First-principles data

- amorphous ternary oxide containing indium and zinc in a mole ratio of 1 to 5, Zn atom (bonded to 3 O and 1 H; to 4 O without the defect; 1.69 Å from the defect) at an O vacancy holding two H (charge 0; as two H on metals; the missing O was bonded to 4 Zn; nearest metals Zn at 1.7 Å, Zn at 2.0 Å, Zn at 2.1 Å, Zn at 2.6 Å and In at 3.1 Å): r2SCAN meta-GGA (remark: such values missed their lab check; a learned potential made the glass; the sign means little, as η is near 1) quadrupole coupling C_Q of ⁶⁷Zn 28.1 MHz, field-gradient asymmetry η 0.91
- amorphous Ga-Zn oxide (Ga:Zn = 1:1), Zn atom (bonded to 4 O; 3.78 Å from the defect) at interstitial H (charge -1; as H on metal; nearest metals Zn at 1.7 Å, Zn at 1.8 Å, Ga at 3.0 Å, Ga at 3.1 Å and Ga at 3.1 Å): r2SCAN meta-GGA (remark: such values missed their lab check; a learned potential made the glass; usually not the lowest form at this charge) quadrupole coupling C_Q of ⁶⁷Zn 33.9 MHz, field-gradient asymmetry η 0.70
- amorphous ternary oxide containing indium and zinc in a mole ratio of 1 to 2, Zn atom (bonded to 5 O; 3.20 Å from the defect) at interstitial H (charge -1; as H on metal; nearest metals Zn at 1.7 Å, Zn at 1.8 Å, In at 2.9 Å, Zn at 3.0 Å and Zn at 3.2 Å): r2SCAN meta-GGA (remark: such values missed their lab check; a learned potential made the glass; usually not the lowest form at this charge) quadrupole coupling C_Q of ⁶⁷Zn 19.3 MHz, field-gradient asymmetry η 0.22
- amorphous Ga-Zn oxide (Ga:Zn = 1:5), Zn atom (neighbours O at 1.83, 1.95 and 1.95 Å; nearest metal Zn at 2.76 Å; 3.89 Å from the defect) at an O vacancy (charge +2; the missing O was bonded to 2 Ga and 1 Zn; nearest metals Zn at 2.3 Å, Ga at 2.9 Å, Ga at 2.9 Å, Zn at 3.0 Å and Zn at 3.2 Å): LAK on r2SCAN geometries (remark: such values missed their lab check; a learned potential made the glass; includes a lasting rearrangement of the glass) quadrupole coupling C_Q of ⁶⁷Zn 52.9 MHz, field-gradient asymmetry η 0.53
- amorphous ternary oxide containing gallium and zinc in a mole ratio of 1 to 2, Zn atom (bonded to 4 O; 3.92 Å from the defect) at interstitial H (charge -1; as H on metal; nearest metals Zn at 1.6 Å, Zn at 1.7 Å, Zn at 2.9 Å, Zn at 3.1 Å and Ga at 3.2 Å): r2SCAN meta-GGA (remark: such values missed their lab check; a learned potential made the glass; usually not the lowest form at this charge) quadrupole coupling C_Q of ⁶⁷Zn 19.3 MHz, field-gradient asymmetry η 0.80
- amorphous In-Ga-Zn oxide (In:Ga:Zn = 2:1:3), Zn atom (with a share of the trapped electrons; neighbours O at 2.00, 2.02 and 2.09 Å; nearest metal In at 2.70 Å; 4.98 Å from the defect) at interstitial H (charge -1; as a hydroxyl; nearest metals Zn at 2.5 Å, Zn at 2.5 Å, In at 2.7 Å, Ga at 2.7 Å and Zn at 3.2 Å): r2SCAN meta-GGA (remark: such values missed their lab check; a learned potential made the glass; it may ionize in a larger cell; metals trap two of the electrons, and in HSE06 such forms are almost never as stable as charge +1) quadrupole coupling C_Q of ⁶⁷Zn 9.0 MHz, field-gradient asymmetry η 0.52
- amorphous ternary oxide containing indium and zinc in a mole ratio of 1 to 3, Zn atom (bonded to 4 O; 3.95 Å from the defect) at an O vacancy (charge +2; the missing O was bonded to 1 In and 3 Zn; nearest metals Zn at 2.2 Å, Zn at 2.2 Å, In at 2.6 Å, Zn at 2.6 Å and Zn at 3.5 Å): r2SCAN meta-GGA (remark: such values missed their lab check; a learned potential made the glass; the sign means little, as η is near 1) quadrupole coupling C_Q of ⁶⁷Zn 28.4 MHz, field-gradient asymmetry η 0.96
- amorphous ternary oxide containing gallium and zinc in a mole ratio of 2 to 1, Zn atom (bonded to 4 O; to 3 O without the defect; 3.92 Å from the defect) at interstitial H (charge +1; as a hydroxyl; nearest metals Ga at 2.4 Å, Zn at 2.5 Å, Ga at 2.6 Å, Ga at 3.0 Å and Ga at 3.1 Å): HSE06 on r2SCAN geometries (remark: such values missed their lab check; a learned potential made the glass) quadrupole coupling C_Q of ⁶⁷Zn 15.0 MHz
- a-InGaZnO₄ (low density, 5.53 g/cc), Zn atom (bonded to 5 O; 2.88 Å from the defect) at two interstitial H from a split H2 (charge 0; as one H on metal and a hydroxyl; the metals nearest to either H are Zn at 1.6 Å, Ga at 2.4 Å, Zn at 2.5 Å, Ga at 2.6 Å and Zn at 2.7 Å): HSE06 on r2SCAN geometries (remark: such values missed their lab check; a learned potential made the glass; the sign means little, as η is near 1) quadrupole coupling C_Q of ⁶⁷Zn 17.8 MHz
- amorphous In-Zn oxide (In:Zn = 2:1), Zn atom (bonded to 4 O; to 5 O without the defect; 2.31 Å from the defect) at an O vacancy (charge +2; the missing O was bonded to 4 In and 1 Zn; nearest metals Zn at 2.3 Å, In at 2.4 Å, In at 2.4 Å, In at 2.5 Å and In at 2.8 Å): HSE06 on r2SCAN geometries (remark: such values missed their lab check; a learned potential made the glass; includes a lasting rearrangement of the glass) quadrupole coupling C_Q of ⁶⁷Zn -10.5 MHz
- amorphous multicomponent oxide with In, Ga and Zn cations in a mole ratio of 5:1:6, Zn atom (bonded to 5 O; 3.63 Å from the defect) at an O vacancy holding one H (charge -1; as H on metal; the missing O was bonded to 1 In, 1 Ga and 2 Zn; nearest metals Ga at 1.5 Å, Zn at 1.9 Å, In at 2.0 Å, Zn at 2.7 Å and Zn at 2.8 Å): LAK on r2SCAN geometries (remark: such values missed their lab check; a learned potential made the glass; it may ionize in a larger cell; metals trap two of the electrons, and in HSE06 such forms are almost never as stable as charge +1; the sign means little, as η is near 1) quadrupole coupling C_Q of ⁶⁷Zn 8.4 MHz